Calculated properties

Within PBEsol + Boltzmann transport, the (110) facet of CsCl-type RuSi after random addition of 0.5 ML of native atoms at crystal lattice positions (configurational average (2 samples), supercell area A = 96 Å²) (remark: the same calculation in r2SCAN missed its lab check on pure metals; a wider cell would probably scatter more) is found to have a diffuseness 1 - p of electron scattering (share of drift momentum lost, 0 if specular) of 0.578, an added resistivity times thickness per surface of a thick film (averaged over current directions) of 17.94 μΩ cm nm, an added resistivity times thickness per surface of a thick film (current along [001]) of 16.11 μΩ cm nm and an added resistivity times thickness per surface of a thick film (current along [1-10]) of 19.77 μΩ cm nm.